Computed values

According to DFT-PBE, Bi₂Pt₆P in No. 139 has a volume of 18.5 Å^3/atom.
According to VASP (PBE), a GaP region 1 µm thick with a doping level of 1 × 10¹⁵ cm⁻³ has a V_(BR) of 41.2 V and an electron ionization threshold energy of 2.74 eV.
At the DFT-HSE06 level, rubidium pentafluoroantimonate(III) in No. 63 shows a calculated energy band gap of 6.12 eV.
At the r²SCAN+rVV10 level, Nb₂O₄BrCl in No. 31 shows a density ρ of 4.57 g/cm3, a ΔE vs. competing phases of 7 meV atom⁻¹ and a cohesive energy (E_coh) of 5.91 eV atom⁻¹.
According to DFT-r2SCAN, the (11-21) surface of ZrNiGa in P-62m (no spin) has a surface energy σ of 1.88 J m-2.
At the DFT-PBE level, AlLa₂Ge in No. 38 shows a formation enthalpy of -0.65 eV atom⁻¹.
At the VASP (LDA) level, the Si PKA in GaAs (ε = +1.5%) shows an E_d of 7.88 eV, a barrier for return to the original site of 0.585 eV and a relaxation volume Ω_rel of the pair of 2.98 Å³.
At the DFT-r2SCAN level, PbRh₂Sb in No. 187 shows a density ρ of 11.18 g/cm3, a ΔE vs. competing phases of 34 meV atom⁻¹, a cohesive energy (E_coh) of 4.40 eV atom⁻¹ and a D(E_F) of 0.44 per eV per atom.